First-principles data

Ti₂Cr₂AlN₃ in P6₃mc, no. 186; PBE; volume: 10.9 Å³/atom
Gd₂S₂Te in I4/mmm, no. 139, under 2 GPa pressure; SevenNet-0 (machine-learned potential); volume: 26.6 Å³/atom